Calculated properties

According to PBEsol ΔSCF on r2SCAN+rVV10 geometries, a C atom (bonded to 3 H and O; one of 4 alike) of intact adsorbed Hf(OMe)4 on hydroxylated monoclinic HfO2(-111), with 2.3 terminal OH and 2.3 bridging OH per nm² (coverage 0.76 per nm²) (remark: its lab check passed, but had no case like this; a bond of the surface opens) has an E_B(C 1s) (adsorbate-free surface E_vac = 0, calibrated to one experimental line) of 291.07 eV. According to HSE06 ΔSCF on r2SCAN+rVV10 geometries, a C atom (bonded to 3 H and N; one of 2 alike) of intact adsorbed HNMe2 on bare β-Si3N4(0001) (coverage 0.67 per nm²) (remark: its lab check passed, but had no case like this; the surface is metastable, as it has a lower form) has an E_B(C 1s) (adsorbate-free surface E_vac = 0, calibrated to one experimental line) of 291.75 eV. At the PBEsol ΔSCF on r2SCAN+rVV10 geometries level, a C atom (in a molecule with no bond to the surface; bonded to 3 H and C) of intact adsorbed BuSH on hydroxylated α-cristobalite SiO2(101) (single silanols, 4.9 OH/nm²) (coverage 0.61 per nm²) (remark: its lab check passed, but had no case like this) shows an E_B(C 1s) (adsorbate-free surface E_vac = 0, calibrated to one experimental line) of 289.91 eV. At the r2SCAN ΔSCF on r2SCAN+rVV10 geometries level, a C atom (in C5H5Co; bonded to H, 2 C and Co; one of 5 alike) of the adsorbed product of the step Co(C5H5)(CO)* → Co(C5H5)* + CO* (earlier: CoCp(CO)2 dissociates at its bond to CO) on pristine Ru(0001) (coverage 0.99 per nm²) (remark: its lab check passed, but had no case like this; not fully relaxed in its magnetic state; may be in another magnetic state; the product may have lower forms) shows a BE(C 1s) relative to the Fermi edge with single-line experimental calibration of 284.08 eV. According to PBEsol ΔSCF on r2SCAN+rVV10 geometries, a C atom (in C4H4S; bonded to H and 2 C, and to Co of the surface; C-C 1.41 to 1.45 Å, C-surface Co 2.06 Å) of reacted thiophene (rearranged) on pristine Co(0001) (coverage 1.19 per nm²) (remark: its lab check passed, but had no case like this; other products may be lower) has a BE(C 1s) relative to the Fermi edge with single-line experimental calibration of 284.21 eV. According to r2SCAN ΔSCF on r2SCAN+rVV10 geometries, a C atom (in C8H24N4Ta; bonded to 3 H and N; C-N 1.47 Å; one of 6 alike) of reacted Ta(NMe2)5 (split into C8H24N4Ta (on W) and C2H6N (on W)) on pristine W(110) (coverage 0.88 per nm²) (remark: its lab check passed, but had no case like this; other products may be lower) has a BE(C 1s) relative to the Fermi edge with single-line experimental calibration of 285.31 eV. According to RPBE ΔSCF on r2SCAN+rVV10 geometries, a C atom (in C10H9Co2O4; bonded to O and Co, and to 2 Ru and Al of the surface) of reacted dicobalt hexacarbonyl tert-butylacetylene (split into C10H9Co2O4 (on Al and Ru), 2 × CO (on Ru) and H (on Ru)) on bare RuAl(110) (coverage 1.00 per nm²) (remark: its lab check passed, but had no case like this; other products may be lower) has a BE(C 1s) relative to the Fermi edge with single-line experimental calibration of 285.39 eV. According to PBEsol ΔSCF on r2SCAN+rVV10 geometries, a C atom (bonded to 2 H, N and C; one of 3 alike) of intact adsorbed NEt3 on pristine Mo(110) (coverage 0.89 per nm²) (remark: its lab check passed, but had no case like this) has a BE(C 1s) relative to the Fermi edge with single-line experimental calibration of 285.74 eV. At the r2SCAN ΔSCF on r2SCAN+rVV10 geometries level, a C atom (in C4H12NSi; bonded to 3 H and N; one of 2 alike) of the adsorbed product of the step SiMe2(NMe2)2 → SiMe2(NMe2)* + NMe2* on bare α-Al2O3(0001) (coverage 0.73 per nm²) (remark: its lab check passed, but had no case like this; the product may have lower forms) shows an E_B(C 1s) (adsorbate-free surface E_vac = 0, calibrated to one experimental line) of 290.69 eV. At the RPBE ΔSCF on r2SCAN+rVV10 geometries level, a C atom (bonded to 2 H, C and S) of intact adsorbed EtSH on pristine Rh(111) (coverage 1.01 per nm²) (remark: its lab check passed, but had no case like this; at best metastable, as a reacted form is lower) shows a BE(C 1s) relative to the Fermi edge with single-line experimental calibration of 285.00 eV. At the PBEsol ΔSCF on r2SCAN+rVV10 geometries level, a C atom (bonded to O and Co, and to Ni of the surface) of intact adsorbed CoCp(CO)2 on clean NiSi(010) surface (indexed in Pnma with b as the shortest axis) (coverage 0.89 per nm²) (remark: its lab check passed, but had no case like this; the thin slab distorts; the surface is metastable, as it has a lower form; partly dissociated, with a bond stretched by over 18%; a bond of the surface opens) shows a BE(C 1s) relative to the Fermi edge with single-line experimental calibration of 285.94 eV. At the HSE06 ΔSCF on r2SCAN+rVV10 geometries level, a C atom (in C4H10Al; bonded to 3 H and C; one of 2 alike) of the adsorbed product of the step Si-H* + AlEt3 → Si-AlEt2* + C2H6 on Si(100)-(2×1), with one H on each dimer atom (coverage 0.85 per nm²) (remark: its lab check passed, but had no case like this; the product may have lower forms) shows an E_B(C 1s) (adsorbate-free surface E_vac = 0, calibrated to one experimental line) of 289.50 eV.